Simulation summary

DFT-r2SCAN run on BaCrO4 (I41/amd, No. 141), (110)-oriented surface, 11.1 Å film finished: surface energy per unit area = 0.39 J/m2
WC run on delafossite AgAlO2 (R-3m), Ni substituting for Al, 1 in 7 (remark: doubtful: it includes the strain energy of another functional's geometry) finished: ΔE_sub = 5.74 eV
HSE12s run on TiRu2Ni3Al4 (P4mm, No. 99), (110)-oriented surface, 6.3 Å film finished: near-Fermi-level density of states (DOS, window half-width ≈ 0.2 eV) = 0.344 states/eV per atom
r²SCAN+SOC run on Nb5V (C2/m, No. 12), (110)-oriented surface, 12.2 Å film finished: calculated bandgap = 0.00 eV
PET-OMat-S (machine-learned potential) run on SrHg2In2 (I4/mmm, No. 139), (100)-oriented surface, 6.9 Å film finished: surface energy per unit area = 0.47 J/m2
r²SCAN+D3(BJ)-ATM run on In8PAs7 (R3m) finished: ΔEf = -0.37 eV per atom
DFT-PBEsol run on MnFe2ZnN (P4/mmm, No. 123), V_N⁰, 30-atom cell, from the pure elements finished: defect formation enthalpy ΔHf = 1.66 eV
DFT-HSE06 run on Rh4CuZnGa2 (P4/mmm, No. 123), In_Ga (site 2 of 2), 1 in 8 (remark: doubtful: it includes the strain energy of another functional's geometry) finished: ΔE_sub = 0.88 eV